First-principles data

- wurtzite AlN, Ti-S pair (TiAl–SN), charge +1, spin 1/2, about Cs symmetry, nucleus: S with 3 Al at 2.21 Å and 1 Ti at 2.36 Å, part of the defect, 2.36 Å from the atom with the most spin: r²SCAN on HSE06 geometries (remark: the isotropic part lacks core polarization) A_iso(³³S) -7.99 MHz, uniaxial hyperfine constant (A∥ − a)/2 of sulfur-33 -0.53 MHz